ordered Sn₀.₂₅Si₀.₇₅ (P-4m2, tetragonal)
functional: GGA-PBE
volume: 23.9 Å³ per atom

Ti₃WHfC₅ (R3m, rhombohedral), +3% strain applied along the [0001] axis
functional: r²SCAN
calculated band gap: 0.00 eV

wurtzite AlN (P63mc), -2.4% biaxial strain in the (10-10) plane, other dimensions held
functional: GGA-PBE
mean electron effective mass: 0.31 electron masses

TiNbRu4IrAl3 (Amm2), -1.5% biaxial strain in the (100) plane
functional: r²SCAN
calculated band gap: 0.00 eV